Simulation summary

O₂Ge≡Ge• centre near the GeO$_2$/Ge(001) interface, model 2, at a depth of 1.2 Å in amorphous GeO$_2$ from interface 1 by HSE06 (remark: one site in one model; a metastable level; this method missed its lab check) → vertical charge transition level above the Ge VBM (charge 0 → -1) 0.86 eV, ionic relaxation energy in charge state -1 after a vertical transition from charge state 0 0.48 eV, vertical charge transition level above the Ge VBM (charge -1 → 0) -0.04 eV, ionic relaxation energy in charge state 0 after a vertical transition from charge state -1 0.42 eV, ΔQ (0/-1) 4.7 amu^½ Å